compound	symmetry	system	method	remark	result
WBr* + H* → W* + HBr* on W(110)	-	-	harmonic transition-state theory on r2SCAN+rVV10//rev-vdW-DF2	the same calculation in rev-vdW-DF2 missed its lab check on barriers	log10 of the backward rate constant in s⁻¹ (300 °C, per site at unit coverages) 10.3
hydroxylated rutile SnO2(110), with 4.7 terminal OH and 4.7 bridging OH per nm²	-	surface O atom (bonded to Sn, and to Hf of the adsorbate; level with the adsorbate-free surface's top heavy atom) beside the adsorbed product of the step O-H* + HfCl4 → O-HfCl3* + HCl, coverage 0.78 per nm²	r2SCAN on r2SCAN+rVV10 geometries	the product may have lower forms	Bader charge of O (ground state) -1.21 e; Bader charge of O (with the core hole, counting its charge) -0.74 e
low-density non-crystalline InGaZnO4 (mass density 4.75 g/cm³)	-	11 O atoms (those within 4 Å of the defect) at an O vacancy holding two H (charge 0; as two H on metals; the missing O was bonded to 1 Ga and 2 Zn; nearest metals Ga at 1.8 Å, Zn at 2.0 Å, Zn at 2.8 Å, In at 2.9 Å and Ga at 3.7 Å)	r²SCAN	not checked against measurements; a learned potential made the glass	mean initial-state O 1s binding-energy shift (relative to the same atoms without the defect) -0.13 eV
bare TiN(100)	-	reaction Ru(EtCp)(dmpd) → Ru(dmpd)* + EtCp* (Ru(EtCp)(dmpd) = (2,4-dimethylpentadienyl)(ethylcyclopentadienyl)ruthenium) at a full inhibitor layer of butanal (bound by butanal → C4H7O* + ½ H2; 5.6 per nm²), 1.78 nm² cell, gas at 10 Pa	transition-state theory on rev-vdW-DF2//r2SCAN+rVV10	not checked against measurements; a surface atom is drawn up, over an unknown barrier; from a constrained structure, not a true saddle; the final products' energy is unknown; with estimated vibrations	log10 of the net rate per site in s⁻¹, ignoring competing reactions (150 °C) -79.4; log10 of the net rate per site in s⁻¹, ignoring competing reactions (250 °C) -64.5; log10 of the net rate per site in s⁻¹, ignoring competing reactions (350 °C) -54.3
α-Al2O3 (0001) (hydroxylated, bridging OH: 15.3 nm⁻²)	-	Zr atom (bonded to 4 N, and to O of the surface) of intact adsorbed Zr(NEtMe)4, coverage 0.73 per nm²	r2SCAN on r2SCAN+rVV10 geometries	-	Bader charge of Zr (ground state) 2.36 e; Bader charge of Zr (with the core hole, counting its charge) 2.25 e; adsorbate's gain of Bader electrons with the core hole (which overstates the charge transfer) 0.13
the reaction CCCCC* → CCC* + C2* on Ru/Si-terminated CsCl-type RuSi(110)	-	-	optB88-vdW//rev-vdW-DF2	not checked against measurements	reaction energy (each species adsorbed separately) 0.31 eV
α-cristobalite SiO2(101) with 4.9 single silanols per nm²	-	C atom (in a molecule with no bond to the surface; bonded to 3 H and N; one of 8 alike) of intact adsorbed Sn(NMe2)4, coverage 0.61 per nm²	r2SCAN ΔSCF on r2SCAN+rVV10 geometries	not checked against measurements	core-level C 1s binding-energy shift (relative to C bonded to 3 H and N in gaseous Sn(NMe2)4) 0.72 eV; initial-state part of the C 1s shift (relative to C bonded to 3 H and N in gaseous Sn(NMe2)4) 1.36 eV; final-state (screening) part of the C 1s shift (relative to C bonded to 3 H and N in gaseous Sn(NMe2)4) -0.64 eV
monoclinic ZrO2	#14	Ge_{Zr} defect, charge 0	r²SCAN	-	Bader charge of Zr (one atom 3.8 Å from the defect's centre) 2.67 e